Calculated properties

r2SCAN gives (NH₄)₂NaGaF₆ [No. 225] a hydrogen 1s occupation number per atom of 0.4, a band center ε_1s − E_VBM of occupied H states of -5.56 eV, a fluorine 2p occupation number per atom of 5.7 and a band center ε_2p − E_VBM of occupied F states of -0.95 eV.
r2SCAN predicts that YTaCo [No. 129] has an absorption cross section per particle volume (C_abs/V) for a small sphere immersed in water, 400 to 700 nm of 11 μm²/μm³ and an absorption cross section per particle volume (C_abs/V) for a small sphere immersed in water, 700 to 1350 nm of 4.8 μm²/μm³.